First-principles data

RPBE gives diffusion of the pair of substitutional S and a vacancy on Rh sites along the Σ5 (310)[001] symmetric tilt grain boundary in CsCl-type RhAl (remark: not checked against measurements) a defect segregation energy with respect to bulk RhAl (negative = bound) of -2.14 eV.